Relaxed structures from a DFT study of an adatom of Fe on free-standing monolayer h-BN

They can include metastable forms and reference structures, such as a clean host or a free molecule. Learned potentials proposed many of the starting structures, and made any amorphous part.

A slab (B81FeN81, charge +2, net moment 4 μB), relaxed in r2SCAN+rVV10:
163
Lattice="22.4948 0 0 -11.2474 19.4811 0 0 0 16" pbc="T T F"
B 12.499 0 7.027
B 14.994 0.002 7.027
N 12.497 1.443 7.027
N 14.996 1.444 7.028
B 11.25 2.167 7.035
B 13.747 2.166 7.023
B 16.242 2.166 7.038
N 11.248 3.608 7.028
N 13.746 3.608 7.022
N 16.245 3.608 7.034
B 10.002 4.331 7.032
B 12.498 4.328 7.021
B 14.994 4.33 7.024
B 17.493 4.331 7.04
N -2.501 5.772 7.041
N -0.002 5.772 7.045
N 2.499 5.77 7.038
N 5 5.772 7.036
N 7.499 5.772 7.03
N 9.998 5.772 7.022
N 12.497 5.772 7.02
N 14.996 5.772 7.023
N 17.495 5.772 7.031
B -1.252 6.496 7.034
B 1.248 6.495 7.03
B 3.75 6.496 7.025
B 6.252 6.496 7.023
B 8.75 6.493 7.02
B 11.247 6.493 7.02
B 13.747 6.492 7.023
B 16.244 6.492 7.027
B 18.742 6.495 7.031
N -3.75 7.936 7.026
N -1.251 7.936 7.019
N 1.249 7.936 7.012
N 3.749 7.935 7.008
N 6.249 7.936 7.009
N 8.748 7.936 7.015
N 11.247 7.936 7.024
N 13.747 7.935 7.032
N 16.246 7.935 7.032
B -4.999 8.656 7.032
B -2.501 8.656 7.021
B -0.002 8.659 7.01
B 2.5 8.659 7.003
B 4.999 8.657 7.003
B 7.498 8.658 7.009
B 9.999 8.656 7.021
B 12.497 8.653 7.035
B 14.995 8.654 7.04
N -4.999 10.1 7.044
N -2.5 10.1 7.022
N -0.001 10.101 7.004
N 2.499 10.1 6.995
N 4.999 10.101 6.996
N 7.499 10.101 7.009
N 9.998 10.1 7.03
B -3.75 10.819 7.039
B -1.249 10.822 7.013
B 1.249 10.821 6.997
B 3.748 10.823 6.993
B 6.249 10.822 7.002
B 8.747 10.818 7.023
N -1.251 12.265 7.018
N 1.249 12.266 6.997
N 3.75 12.266 6.993
N 6.249 12.266 7.005
N 8.748 12.264 7.034
B -2.498 12.984 7.039
B 0 12.987 7.009
B 2.501 12.988 6.995
B 4.998 12.986 6.999
B 7.496 12.985 7.022
N -0.001 14.431 7.016
N 2.499 14.431 7.001
N 4.999 14.431 7.007
N 7.499 14.431 7.032
B -1.246 15.152 7.037
B 1.25 15.151 7.01
B 3.748 15.153 7.005
B 6.247 15.152 7.024
N -1.249 16.596 7.049
N 1.25 16.595 7.017
N 3.749 16.595 7.014
N 6.248 16.596 7.038
B 0.003 17.318 7.033
B 2.5 17.318 7.016
B 4.995 17.317 7.028
N 0.001 18.76 7.038
N 2.499 18.76 7.021
N 4.997 18.76 7.036
B 7.512 0.007 7.123
B 10.004 0.003 7.058
B 17.49 0.004 7.058
B 19.98 0.006 7.125
N 7.501 1.444 7.109
N 9.999 1.444 7.055
N 17.494 1.444 7.059
N 19.992 1.445 7.12
N 2.498 1.451 7.13
B 1.238 2.18 7.132
B 3.759 2.181 7.119
B 6.261 2.174 7.113
B 8.756 2.168 7.07
B 18.737 2.169 7.079
B 21.232 2.174 7.129
N -1.253 3.608 7.089
N 1.247 3.608 7.091
N 3.751 3.608 7.082
N 6.25 3.608 7.076
N 8.75 3.608 7.051
N 18.743 3.608 7.061
B -0.007 4.336 7.075
B 2.499 4.336 7.066
B 5.005 4.335 7.064
B 7.503 4.334 7.05
B 19.989 4.332 7.062
N 12.497 10.099 7.055
N 14.996 10.099 7.061
B 11.246 10.815 7.052
B 13.747 10.813 7.076
B 16.246 10.815 7.065
N -6.249 12.263 7.094
N -3.75 12.264 7.053
N 11.248 12.263 7.077
N 13.747 12.262 7.116
B -4.995 12.978 7.085
B 9.995 12.979 7.063
B 12.495 12.971 7.118
B 14.997 12.971 7.131
N -4.998 14.427 7.107
N -2.5 14.43 7.051
N 9.998 14.428 7.078
B -3.744 15.148 7.084
B 8.742 15.148 7.06
B 11.238 15.134 7.117
N -3.747 16.595 7.103
N 8.746 16.596 7.083
N 11.24 16.591 7.122
B -4.979 17.316 7.145
B -2.49 17.317 7.079
B 7.489 17.319 7.068
B 9.978 17.318 7.123
N -2.498 18.761 7.087
N 7.496 18.761 7.084
B 2.499 0.039 7.183
B 5.029 0.018 7.218
B 22.464 0.017 7.232
N -0.003 1.444 7.181
N 5.001 1.444 7.16
N -7.499 14.427 7.187
N 12.497 14.427 7.164
B -6.239 15.134 7.15
B 13.746 15.115 7.227
N -6.239 16.589 7.164
B -7.464 17.297 7.218
B 12.462 17.296 7.179
N -4.997 18.761 7.178
N 9.995 18.761 7.176
N -8.752 16.598 7.313
N -9.995 18.757 7.318
N -7.503 18.76 7.301
Fe -8.718 18.02 9.007

A slab (B81FeN81, charge +2, net moment 2 μB), relaxed in r2SCAN+rVV10:
163
Lattice="22.4948 0 0 -11.2474 19.4811 0 0 0 16" pbc="T T F"
B 12.498 0 7.023
B 14.996 0 7.019
B 17.492 0.001 7.044
N 12.498 1.443 7.028
N 14.996 1.443 7.022
N 17.495 1.443 7.043
B 11.25 2.165 7.044
B 13.747 2.164 7.025
B 16.245 2.165 7.03
N 11.248 3.607 7.046
N 13.747 3.607 7.029
N 16.246 3.607 7.029
N 18.745 3.607 7.048
B 12.498 4.329 7.037
B 14.997 4.328 7.028
B 17.494 4.329 7.034
N -2.5 5.772 7.038
N 12.498 5.771 7.042
N 14.997 5.771 7.033
N 17.496 5.771 7.031
B -3.75 6.493 7.03
B -1.251 6.494 7.036
B 1.249 6.495 7.046
B 13.747 6.492 7.041
B 16.246 6.493 7.033
N -3.749 7.936 7.027
N -1.25 7.936 7.023
N 1.25 7.936 7.028
N 3.749 7.936 7.038
N 6.249 7.936 7.048
N 16.246 7.935 7.039
B -4.999 8.656 7.035
B -2.5 8.658 7.022
B 0 8.658 7.019
B 2.499 8.658 7.025
B 4.999 8.658 7.036
B 7.499 8.657 7.049
N -4.999 10.099 7.043
N -2.5 10.1 7.019
N 0 10.101 7.009
N 2.499 10.101 7.012
N 4.999 10.101 7.026
N 7.498 10.1 7.046
B -3.748 10.82 7.032
B -1.25 10.822 7.011
B 1.249 10.823 7.006
B 3.75 10.822 7.014
B 6.248 10.821 7.034
N -3.749 12.264 7.038
N -1.25 12.265 7.009
N 1.249 12.265 7
N 3.749 12.265 7.008
N 6.249 12.265 7.032
B -2.499 12.985 7.023
B 0 12.986 7.003
B 2.499 12.986 7.001
B 4.998 12.987 7.018
N -2.5 14.43 7.027
N 0 14.43 7.005
N 2.499 14.43 7.001
N 4.999 14.43 7.018
B -1.248 15.151 7.018
B 1.25 15.152 7.003
B 3.749 15.151 7.008
B 6.246 15.151 7.035
N -1.249 16.595 7.029
N 1.25 16.595 7.008
N 3.749 16.594 7.011
N 6.247 16.594 7.039
B 0.003 17.317 7.021
B 2.499 17.316 7.009
B 4.997 17.317 7.024
N 0.001 18.76 7.03
N 2.5 18.759 7.014
N 4.998 18.759 7.027
B 7.509 0.004 7.116
B 10.002 0.001 7.054
B 19.986 0.003 7.098
N -0.001 1.444 7.147
N 7.501 1.444 7.122
N 9.999 1.443 7.061
N 19.994 1.443 7.09
B 1.244 2.178 7.131
B 6.258 2.17 7.141
B 8.754 2.167 7.086
B 18.741 2.166 7.059
B 21.237 2.17 7.103
N -1.251 3.608 7.076
N 1.248 3.61 7.099
N 3.751 3.61 7.119
N 6.251 3.608 7.111
N 8.75 3.608 7.078
B -2.503 4.331 7.053
B -0.004 4.334 7.075
B 2.5 4.334 7.092
B 5.003 4.334 7.102
B 7.503 4.331 7.085
B 10 4.329 7.058
N -0.001 5.773 7.051
N 2.5 5.772 7.064
N 5 5.773 7.074
N 7.499 5.772 7.068
N 9.999 5.772 7.055
B 3.75 6.495 7.058
B 6.25 6.494 7.063
B 8.749 6.494 7.058
B 11.249 6.492 7.05
N 8.748 7.936 7.055
N 11.248 7.935 7.057
N 13.747 7.935 7.053
B 9.998 8.656 7.059
B 12.497 8.655 7.064
B 14.997 8.655 7.054
N 9.998 10.099 7.069
N 12.497 10.098 7.084
N 14.997 10.098 7.073
B 8.747 10.82 7.061
B 11.247 10.817 7.088
B 13.747 10.815 7.095
B 16.247 10.817 7.066
N -6.249 12.263 7.085
N 8.748 12.264 7.07
N 11.247 12.263 7.113
N 13.747 12.262 7.131
B -4.997 12.98 7.065
B 7.497 12.985 7.051
B 9.995 12.98 7.1
B 12.496 12.975 7.145
B 14.998 12.974 7.126
N -4.999 14.427 7.072
N 7.498 14.429 7.054
N 9.996 14.426 7.114
B -6.242 15.137 7.108
B -3.745 15.149 7.05
B 8.743 15.148 7.083
N -6.242 16.59 7.1
N -3.747 16.595 7.067
N 8.745 16.594 7.089
B -4.984 17.317 7.103
B -2.493 17.318 7.056
B 7.492 17.316 7.064
B 9.983 17.314 7.123
N -2.498 18.76 7.074
N 7.497 18.759 7.067
N 9.996 18.759 7.142
B 2.497 0.032 7.205
B 5.024 0.013 7.218
B 22.472 0.012 7.178
N 5.001 1.444 7.189
N 2.5 1.455 7.158
B 3.756 2.177 7.156
N -7.498 14.427 7.163
N 12.497 14.427 7.192
B 11.239 15.138 7.152
B 13.747 15.123 7.223
N 11.238 16.587 7.151
B -7.469 17.299 7.158
B 12.467 17.302 7.2
N -9.995 18.757 7.233
N -4.996 18.76 7.155
N -8.744 16.597 7.291
N -7.498 18.754 7.286
Fe -8.75 18.046 9

A slab (B81FeN81, charge +1, net moment 3 μB), relaxed in r2SCAN+rVV10:
163
Lattice="22.4948 0 0 -11.2474 19.4811 0 0 0 16" pbc="T T F"
B 5.023 0.013 7.147
B 7.51 0.004 7.11
B 10.003 0.002 7.095
B 12.499 0.001 7.092
B 14.995 0.002 7.092
B 17.49 0.003 7.096
B 19.983 0.005 7.119
N 5 1.444 7.129
N 7.5 1.443 7.109
N 9.999 1.444 7.097
N 12.497 1.443 7.093
N 14.996 1.443 7.093
N 17.495 1.444 7.101
N 19.993 1.444 7.127
N 2.499 1.455 7.116
B 1.243 2.179 7.128
B 3.756 2.179 7.11
B 6.259 2.172 7.111
B 8.755 2.168 7.1
B 11.251 2.166 7.094
B 13.747 2.166 7.092
B 16.243 2.167 7.096
B 18.739 2.168 7.11
B 21.235 2.172 7.134
N -1.252 3.608 7.116
N 1.248 3.61 7.112
N 3.751 3.611 7.1
N 6.25 3.608 7.1
N 8.749 3.608 7.097
N 11.248 3.608 7.094
N 13.747 3.608 7.093
N 16.245 3.608 7.096
N 18.744 3.608 7.106
B -0.005 4.336 7.109
B 2.499 4.336 7.099
B 5.004 4.336 7.096
B 7.504 4.332 7.096
B 10.001 4.33 7.094
B 12.498 4.329 7.093
B 14.995 4.329 7.093
B 17.492 4.331 7.098
B 19.99 4.333 7.106
N -2.501 5.772 7.098
N -0.001 5.773 7.099
N 2.499 5.772 7.093
N 5 5.773 7.092
N 7.5 5.772 7.093
N 9.999 5.772 7.093
N 12.497 5.772 7.093
N 14.996 5.772 7.093
N 17.495 5.772 7.095
B -1.253 6.496 7.096
B 1.248 6.497 7.094
B 3.751 6.497 7.091
B 6.252 6.496 7.091
B 8.751 6.494 7.092
B 11.249 6.492 7.093
B 13.747 6.492 7.094
B 16.245 6.493 7.094
B 18.743 6.494 7.095
N -3.75 7.936 7.094
N -1.25 7.936 7.093
N 1.25 7.936 7.092
N 3.75 7.936 7.091
N 6.25 7.937 7.091
N 8.749 7.936 7.092
N 11.248 7.936 7.094
N 13.747 7.935 7.097
N 16.246 7.936 7.095
B -2.5 8.657 7.093
B -0.001 8.659 7.092
B 2.5 8.659 7.091
B 5 8.659 7.09
B 7.5 8.657 7.091
B 9.999 8.655 7.093
B 12.497 8.654 7.098
B 14.996 8.654 7.099
B 17.495 8.655 7.095
N -4.999 10.1 7.1
N -2.5 10.1 7.094
N 0 10.101 7.092
N 2.5 10.101 7.092
N 5 10.101 7.09
N 7.499 10.101 7.09
N 9.998 10.1 7.093
N 12.497 10.099 7.104
N 14.996 10.099 7.108
B -3.748 10.819 7.097
B -1.249 10.822 7.093
B 1.25 10.823 7.091
B 3.749 10.823 7.09
B 6.249 10.822 7.088
B 8.748 10.819 7.089
B 11.247 10.816 7.099
B 13.747 10.814 7.113
B 16.247 10.816 7.108
N -6.249 12.263 7.12
N -3.749 12.264 7.101
N -1.25 12.265 7.093
N 1.25 12.266 7.092
N 3.75 12.266 7.09
N 6.25 12.266 7.086
N 8.749 12.264 7.086
N 11.248 12.263 7.102
N 13.747 12.263 7.131
B -4.996 12.979 7.112
B -2.497 12.984 7.094
B 0.001 12.987 7.091
B 2.5 12.987 7.09
B 4.998 12.987 7.086
B 7.497 12.985 7.081
B 9.995 12.979 7.09
B 12.496 12.974 7.123
B 14.998 12.974 7.138
N -4.997 14.427 7.113
N -2.499 14.43 7.092
N 0 14.431 7.091
N 2.5 14.431 7.09
N 5 14.431 7.085
N 7.499 14.431 7.075
N 9.998 14.428 7.082
N 12.497 14.428 7.14
B -6.239 15.138 7.13
B -3.743 15.148 7.099
B 8.743 15.148 7.074
B 11.24 15.136 7.091
B -1.246 15.151 7.09
B 1.251 15.152 7.091
B 3.749 15.152 7.088
B 6.246 15.152 7.08
N -6.238 16.588 7.116
N -3.746 16.594 7.099
N -1.248 16.595 7.091
N 1.25 16.595 7.091
N 3.749 16.596 7.089
N 6.248 16.596 7.084
N 8.746 16.596 7.08
N 11.24 16.59 7.067
B -7.467 17.302 7.15
B -4.983 17.314 7.109
B -2.491 17.317 7.095
B 0.004 17.317 7.091
B 2.5 17.317 7.091
B 4.996 17.318 7.088
B 7.49 17.318 7.087
B 9.981 17.317 7.089
B 12.467 17.298 7.107
N -4.997 18.759 7.128
N -2.498 18.76 7.099
N 0.001 18.76 7.093
N 2.5 18.76 7.092
N 4.998 18.76 7.092
N 7.497 18.761 7.099
N 9.996 18.76 7.136
B 2.502 0.034 7.15
B 22.47 0.014 7.183
N -0.002 1.444 7.161
N -7.498 14.428 7.165
B 13.747 15.123 7.186
N -8.751 16.598 7.234
N -9.997 18.755 7.233
N -7.501 18.757 7.179
Fe -8.741 18.044 8.933

A slab (B81FeN81, charge +1, net moment 5 μB), relaxed in r2SCAN+rVV10:
163
Lattice="22.4948 0 0 -11.2474 19.4811 0 0 0 16" pbc="T T F"
B 5.016 0.001 6.996
B 7.507 0.002 6.996
B 10.002 0.001 6.993
B 12.497 0.001 6.992
B 14.993 0.001 6.995
B 17.488 0.002 7
B 19.979 0.001 7.001
N 5 1.444 7.032
N 7.5 1.444 7.006
N 9.999 1.444 6.998
N 12.497 1.444 6.997
N 14.996 1.444 7
N 17.494 1.444 7.009
N 19.994 1.444 7.035
B 1.249 2.195 7.021
B 6.262 2.17 7.022
B 8.755 2.167 7.005
B 11.25 2.166 7
B 13.745 2.166 7.001
B 16.24 2.167 7.007
B 18.733 2.17 7.024
N -1.251 3.607 7.049
N 1.25 3.613 7.012
N 6.251 3.608 7.03
N 8.75 3.608 7.012
N 11.248 3.608 7.005
N 13.746 3.608 7.005
N 16.245 3.608 7.013
N 18.744 3.608 7.031
B -0.007 4.342 7.025
B 2.507 4.341 7.026
B 5.01 4.337 7.034
B 7.506 4.333 7.02
B 10.002 4.331 7.009
B 12.497 4.331 7.006
B 14.993 4.331 7.01
B 17.489 4.333 7.021
B 19.985 4.337 7.035
N -2.501 5.772 7.024
N -0.001 5.772 7.018
N 2.501 5.772 7.019
N 5.001 5.772 7.024
N 7.5 5.773 7.018
N 9.999 5.772 7.012
N 12.497 5.772 7.01
N 14.996 5.772 7.012
N 17.494 5.773 7.019
B -1.255 6.499 7.019
B 1.25 6.499 7.013
B 3.755 6.499 7.019
B 6.254 6.497 7.018
B 8.752 6.495 7.014
B 11.249 6.494 7.011
B 13.746 6.494 7.012
B 16.243 6.495 7.015
B 18.74 6.497 7.019
N -3.75 7.936 7.013
N -1.251 7.936 7.011
N 1.25 7.935 7.007
N 3.751 7.936 7.012
N 6.25 7.936 7.013
N 8.749 7.937 7.013
N 11.248 7.936 7.014
N 13.747 7.936 7.014
N 16.245 7.937 7.013
B -2.502 8.66 7.01
B -0.001 8.66 7.006
B 2.501 8.66 7.006
B 5.002 8.66 7.01
B 7.501 8.659 7.012
B 9.999 8.657 7.014
B 12.497 8.656 7.015
B 14.995 8.657 7.014
B 17.494 8.659 7.012
N -4.999 10.101 7.009
N -2.5 10.101 7.004
N 0 10.1 7.001
N 2.5 10.1 7.001
N 5 10.101 7.005
N 7.499 10.101 7.01
N 9.998 10.1 7.016
N 12.497 10.1 7.019
N 14.996 10.1 7.016
B -6.249 10.82 7.012
B -3.75 10.822 7.005
B -1.25 10.823 7
B 1.25 10.823 6.998
B 3.75 10.823 7.001
B 6.25 10.822 7.006
B 8.749 10.82 7.014
B 11.248 10.818 7.021
B 13.747 10.818 7.02
N -6.249 12.265 7.013
N -3.75 12.265 7.001
N -1.25 12.265 6.995
N 1.25 12.265 6.994
N 3.75 12.265 6.997
N 6.25 12.265 7.003
N 8.749 12.265 7.015
N 11.248 12.264 7.028
N 13.747 12.264 7.027
B -4.998 12.983 7.006
B -2.499 12.986 6.996
B 0 12.987 6.992
B 2.5 12.987 6.993
B 4.999 12.986 6.998
B 7.498 12.983 7.008
B 9.998 12.98 7.023
B 12.497 12.978 7.034
B 14.997 12.98 7.021
N -7.499 14.429 7.025
N -4.999 14.429 7.003
N -2.5 14.43 6.991
N 0 14.43 6.989
N 2.5 14.43 6.99
N 5 14.43 6.994
N 7.499 14.429 7.006
N 9.999 14.429 7.028
N 12.497 14.428 7.048
B -6.246 15.144 7.011
B -3.747 15.149 6.993
B 6.247 15.149 6.997
B 8.746 15.144 7.015
B 11.246 15.138 7.046
B 13.748 15.138 7.044
B -1.249 15.151 6.988
B 1.25 15.152 6.988
B 3.749 15.151 6.99
N -6.249 16.593 7.002
N -3.75 16.595 6.988
N -1.25 16.595 6.987
N 1.25 16.595 6.987
N 3.75 16.595 6.989
N 6.25 16.595 6.992
N 8.749 16.593 7.007
B -7.49 17.302 7.011
B -4.993 17.313 6.99
B -2.496 17.316 6.987
B 0.001 17.317 6.988
B 2.499 17.317 6.989
B 4.996 17.316 6.991
B 7.493 17.313 6.995
B 9.99 17.303 7.017
N -7.492 18.756 6.977
N -4.997 18.76 6.991
N -2.499 18.76 6.991
N 0 18.76 6.99
N 2.499 18.76 6.991
N 4.998 18.76 6.994
N 7.497 18.76 6.996
N 9.992 18.756 6.985
B -8.716 19.468 6.997
B 11.216 19.469 7.003
N 0.004 1.439 7.091
N 2.495 1.438 7.093
B 3.775 2.178 7.064
B 21.22 2.179 7.063
N 3.751 3.607 7.05
N -8.749 16.595 7.059
N 11.249 16.595 7.062
B 12.497 17.287 7.09
N -9.997 18.77 7.128
Fe 1.256 0.67 9.023

A slab (B81FeN81, charge +1, net moment 3 μB), relaxed in r2SCAN+rVV10:
163
Lattice="22.4948 0 0 -11.2474 19.4811 0 0 0 16" pbc="T T F"
B 0 0.002 7.003
B 7.504 0.002 7.142
B 9.999 0.001 7.137
B 12.495 0.001 7.136
B 14.991 0.002 7.139
B 17.484 0.004 7.147
N 2.504 1.446 7.145
N 5.002 1.445 7.146
N 7.5 1.444 7.14
N 9.998 1.444 7.136
N 12.497 1.444 7.134
N 14.995 1.444 7.137
N 17.493 1.445 7.142
N 19.991 1.446 7.142
B 1.268 2.183 7.14
B 3.764 2.173 7.141
B 6.257 2.169 7.14
B 8.752 2.167 7.135
B 11.247 2.166 7.133
B 13.743 2.167 7.133
B 16.237 2.169 7.136
B 18.73 2.174 7.138
B 21.226 2.183 7.14
N -1.252 3.61 7.145
N 1.252 3.61 7.145
N 3.752 3.61 7.139
N 6.251 3.609 7.136
N 8.749 3.608 7.132
N 11.247 3.608 7.13
N 13.746 3.608 7.13
N 16.244 3.609 7.133
N 18.743 3.61 7.137
B 0 4.338 7.141
B 2.509 4.338 7.139
B 5.007 4.335 7.135
B 7.503 4.332 7.132
B 9.999 4.33 7.129
B 12.495 4.33 7.127
B 14.992 4.332 7.129
B 17.488 4.335 7.132
B 19.986 4.338 7.137
N -2.501 5.773 7.135
N 0 5.771 7.138
N 2.501 5.773 7.137
N 5.001 5.773 7.133
N 7.5 5.773 7.129
N 9.998 5.772 7.125
N 12.497 5.772 7.124
N 14.995 5.773 7.126
N 17.494 5.773 7.13
B -1.252 6.498 7.135
B 1.252 6.498 7.135
B 3.754 6.498 7.133
B 6.253 6.496 7.129
B 8.75 6.494 7.125
B 11.247 6.493 7.123
B 13.745 6.494 7.123
B 16.242 6.496 7.127
B 18.741 6.498 7.131
N -3.75 7.937 7.13
N -1.25 7.936 7.133
N 1.25 7.936 7.134
N 3.75 7.937 7.131
N 6.25 7.937 7.126
N 8.749 7.936 7.122
N 11.247 7.936 7.12
N 13.746 7.936 7.121
N 16.245 7.937 7.125
B -5.001 8.659 7.127
B -2.501 8.66 7.131
B 0 8.66 7.132
B 2.501 8.66 7.131
B 5.001 8.659 7.128
B 7.5 8.657 7.123
B 9.998 8.656 7.119
B 12.497 8.656 7.118
B 14.995 8.657 7.122
N -4.999 10.101 7.127
N -2.5 10.101 7.131
N 0 10.101 7.132
N 2.5 10.101 7.131
N 4.999 10.101 7.127
N 7.499 10.1 7.122
N 9.998 10.099 7.117
N 12.497 10.099 7.116
N 14.996 10.1 7.121
B -6.249 10.82 7.124
B -3.75 10.822 7.129
B -1.25 10.823 7.132
B 1.25 10.823 7.132
B 3.75 10.822 7.129
B 6.249 10.82 7.124
B 8.748 10.818 7.118
B 11.247 10.816 7.115
B 13.747 10.818 7.118
N -6.249 12.265 7.127
N -3.75 12.266 7.131
N -1.25 12.266 7.133
N 1.25 12.266 7.133
N 3.75 12.266 7.131
N 6.249 12.265 7.126
N 8.748 12.263 7.12
N 11.247 12.262 7.115
N 13.747 12.263 7.12
B -4.998 12.985 7.131
B -2.499 12.987 7.133
B 0 12.987 7.134
B 2.499 12.987 7.133
B 4.998 12.985 7.13
B 7.497 12.981 7.125
B 9.997 12.977 7.118
B 12.498 12.977 7.118
B 14.998 12.981 7.125
N -7.499 14.428 7.133
N -5 14.431 7.136
N -2.5 14.431 7.136
N 0 14.431 7.136
N 2.5 14.431 7.135
N 5 14.431 7.135
N 7.499 14.428 7.132
N 9.997 14.426 7.122
N 12.498 14.426 7.122
B -6.246 15.148 7.138
B 6.246 15.148 7.137
B 8.745 15.139 7.132
B 11.247 15.133 7.12
B 13.75 15.139 7.133
B -3.748 15.151 7.138
B -1.249 15.152 7.136
B 1.249 15.152 7.136
B 3.748 15.151 7.136
N -6.25 16.595 7.147
N -3.75 16.596 7.142
N -1.25 16.596 7.138
N 1.25 16.596 7.137
N 3.75 16.596 7.14
N 6.25 16.595 7.145
N 8.748 16.592 7.149
N 11.247 16.587 7.129
B -4.994 17.316 7.145
B -2.497 17.317 7.14
B 0 17.317 7.137
B 2.497 17.317 7.138
B 4.994 17.316 7.143
B 9.993 17.29 7.144
B 12.502 17.29 7.145
N -4.998 18.761 7.148
N -2.499 18.76 7.14
N 0 18.76 7.137
N 2.499 18.76 7.138
N 4.998 18.761 7.144
B 2.524 0.008 7.154
B 5.011 0.004 7.15
B 19.971 0.008 7.153
N 0 1.446 7.15
N -8.748 16.592 7.15
B -7.491 17.312 7.152
B 7.491 17.312 7.15
N -9.998 18.758 7.174
N -7.497 18.76 7.161
N 7.497 18.761 7.159
N 9.998 18.758 7.173
Fe 11.252 19.443 8.997

A slab (B81FeN81, net moment 4 μB), relaxed in r2SCAN+rVV10:
163
Lattice="22.4948 0 0 -11.2474 19.4811 0 0 0 16" pbc="T T F"
B 7.501 0.001 6.837
B 9.999 0 6.817
B 12.498 0 6.809
B 14.996 0.001 6.81
B 17.494 0.001 6.821
B 19.99 0.003 6.848
N 7.5 1.444 6.842
N 9.999 1.443 6.819
N 12.498 1.443 6.808
N 14.997 1.443 6.806
N 17.496 1.444 6.813
N 19.995 1.444 6.832
B -1.252 2.168 6.836
B 8.749 2.165 6.829
B 11.248 2.165 6.812
B 13.747 2.165 6.805
B 16.246 2.165 6.806
B 18.744 2.166 6.816
N -1.25 3.608 6.816
N 1.25 3.609 6.838
N 3.751 3.61 6.848
N 6.25 3.608 6.843
N 8.749 3.608 6.825
N 11.248 3.608 6.809
N 13.748 3.608 6.801
N 16.247 3.608 6.799
N 18.746 3.608 6.804
B -2.499 4.33 6.805
B 0.001 4.331 6.82
B 2.501 4.331 6.837
B 5.001 4.331 6.838
B 7.5 4.33 6.829
B 9.999 4.329 6.815
B 12.498 4.329 6.803
B 14.997 4.33 6.798
B 17.496 4.33 6.798
N -2.499 5.773 6.796
N 0.001 5.773 6.806
N 2.5 5.773 6.819
N 5 5.773 6.823
N 7.499 5.773 6.819
N 9.999 5.772 6.81
N 12.498 5.772 6.8
N 14.997 5.772 6.793
N 17.497 5.773 6.792
B -3.749 6.494 6.791
B -1.249 6.494 6.797
B 1.251 6.494 6.808
B 3.751 6.495 6.817
B 6.25 6.494 6.818
B 8.749 6.494 6.813
B 11.248 6.494 6.804
B 13.748 6.494 6.795
B 16.247 6.494 6.791
N -3.748 7.937 6.787
N -1.249 7.937 6.791
N 1.251 7.937 6.8
N 3.75 7.937 6.808
N 6.25 7.937 6.811
N 8.749 7.937 6.809
N 11.248 7.937 6.802
N 13.748 7.937 6.794
N 16.247 7.937 6.788
B -4.998 8.659 6.787
B -2.499 8.659 6.788
B 0.001 8.659 6.794
B 2.5 8.659 6.803
B 5 8.659 6.809
B 7.499 8.658 6.81
B 9.999 8.658 6.806
B 12.498 8.658 6.798
B 14.997 8.658 6.791
N -4.998 10.101 6.787
N -2.499 10.102 6.787
N 0.001 10.102 6.792
N 2.5 10.102 6.799
N 5 10.102 6.806
N 7.499 10.101 6.809
N 9.999 10.101 6.807
N 12.498 10.101 6.8
N 14.997 10.101 6.792
B -6.248 10.823 6.791
B -3.748 10.823 6.788
B -1.249 10.823 6.79
B 1.251 10.823 6.796
B 3.75 10.823 6.803
B 6.249 10.823 6.81
B 8.749 10.822 6.811
B 11.248 10.822 6.807
B 13.748 10.822 6.799
N -6.248 12.266 6.796
N -3.748 12.266 6.791
N -1.249 12.266 6.791
N 1.251 12.266 6.796
N 3.75 12.266 6.804
N 6.249 12.266 6.813
N 8.749 12.265 6.817
N 11.248 12.265 6.815
N 13.748 12.265 6.806
B -7.497 12.986 6.806
B -4.998 12.987 6.797
B -2.498 12.988 6.794
B 0.001 12.988 6.795
B 2.5 12.988 6.802
B 5 12.987 6.811
B 7.499 12.987 6.82
B 9.998 12.985 6.823
B 12.498 12.985 6.818
N -7.497 14.43 6.817
N -4.998 14.43 6.806
N -2.498 14.431 6.799
N 0.001 14.431 6.799
N 2.501 14.431 6.804
N 5 14.431 6.815
N 7.499 14.431 6.828
N 9.998 14.429 6.836
N 12.498 14.429 6.834
B -8.746 15.148 6.838
B 11.247 15.146 6.85
B -6.247 15.152 6.82
B -3.748 15.152 6.808
B -1.249 15.152 6.802
B 1.251 15.152 6.803
B 3.75 15.152 6.81
B 6.249 15.152 6.824
B 8.748 15.151 6.841
N -6.247 16.595 6.838
N -3.747 16.595 6.818
N -1.248 16.595 6.807
N 1.251 16.595 6.805
N 3.75 16.595 6.812
N 6.249 16.595 6.827
B -4.996 17.317 6.836
B -2.498 17.317 6.816
B 0.001 17.317 6.807
B 2.5 17.317 6.808
B 4.999 17.317 6.818
B 7.497 17.317 6.84
N -4.995 18.76 6.847
N -2.497 18.76 6.822
N 0.001 18.76 6.81
N 2.5 18.76 6.808
N 4.999 18.76 6.816
N 7.497 18.76 6.835
B 5.005 0 6.881
B 22.478 0.01 6.919
N 0 1.444 6.865
N 5.001 1.444 6.884
N 2.502 1.451 6.912
B 1.253 2.169 6.876
B 3.753 2.169 6.882
B 6.25 2.165 6.857
N -8.747 16.594 6.867
N 8.748 16.595 6.854
N 11.246 16.592 6.881
B -7.492 17.317 6.876
B 9.995 17.314 6.877
B 12.497 17.296 6.922
N -7.49 18.757 6.912
N 9.995 18.76 6.878
B 2.519 0.011 7.033
N -10.006 18.755 7.037
Fe -9.732 18.919 9.213
